{"formula": "V_O + H + F complex near the a-HfO2/a-SiO2 interface", "case": "0.3 Å into the amorphous HfO2 from interface 1", "xc": "TASK", "remark": "one site in one model; a metastable level in HSE06; the glass itself may hold the carrier; the same calculation in HSE06 missed its lab check", "Et − Ev (+1/0), a-HfO2 [eV]": 0.77, "Et − Ev (0/-1), a-HfO2 [eV]": 4.97}